Calculated properties

With r2SCAN+rVV10, we obtain for an O atom (in H5O3Si2; bonded to O and Si; accepting an H bond from O) of the adsorbed product of the step O-SiH2(SiH3)* + O3 → O-SiH(SiH3)(OOOH)* (earlier: Si3H8 binds at O-H and loses SiH3 as SiH4) on α-cristobalite SiO2(101) with 4.9 single silanols per nm² (coverage 0.61 per nm²) (remark: the product may have lower forms) an interatomic distance between bonded O atoms of 1.48 Å, an oxygen–silicon bond length of 1.68 Å, a H-bond distance as acceptor, measured to the H on the donor O of 2.22 Å and a height z (z = 0 at the top heavy atom of the adsorbate-free surface) of 1.8 Å.
With r2SCAN+rVV10, we obtain for an O atom (bonded to O, and to Co of the surface; one of 2 alike) of intact adsorbed O3 on clean Co(0001) (coverage 1.19 per nm²) (remark: at best metastable, as a reacted form is lower) an interatomic distance between bonded O atoms of 1.39 Å, an O(adsorbate)-Co(surface) bond distance of 1.82 Å and a height z (z = 0 at the top heavy atom of the adsorbate-free surface) of 2.0 Å.
Calculations on a substitutional Si impurity at the In site next to interstitial O in bixbyite diindium trioxide (charge +2, C1 symmetry) with RPBE at r2SCAN's lattice yield an O–O bond length at the defect of 1.392 Å and a mean Si–O distance (defect Si to 3 O neighbours) of 1.775 Å.
Calculations on an O atom (bonded to O, and to Ge of the surface; one of 2 alike) of intact adsorbed O3 on Ge(100)-p(2×2) (clean, buckled dimers) (coverage 0.78 per nm²) with r2SCAN+rVV10 (remark: at best metastable, as a reacted form is lower) yield an interatomic distance between bonded O atoms of 1.45 Å, an O(adsorbate)-Ge(surface) bond distance of 1.86 Å and a height z (z = 0 at the top heavy atom of the adsorbate-free surface) of 1.3 Å.